{"formula": "TiZr2Sc4O12", "sg": "R-3", "xc": "LDA", "remark": "doubtful: it includes the strain energy of another functional's geometry", "ΔH_mix relative to Sc4Ti3O12 (R-3) and Sc4Zr3O12 (R-3) [meV per atom]": 21.18}